DFT results

PBEsol on HSE06 geometries predicts that interstitial Ni in monoclinic HfO2 (P21/c) (charge +1, spin 1/2, about Ci symmetry, nucleus: Hf with 7 O at 2.03 to 2.28 Å, 4.72 Å from the atom with the most spin, mean of 2 alike) (remark: hardly checked against measurements for such a metal; the isotropic part lacks core polarization) has an isotropic ¹⁷⁷Hf hyperfine coupling a of -1.07 MHz and an axial ¹⁷⁷Hf hyperfine coupling b (A∥ = a + 2b) of -0.01 MHz.